Crystal; Symmetry; Theory; Average volume per atom [Å³/atom]
HfZr3NbN5; Imm2; PBEsol; 11.4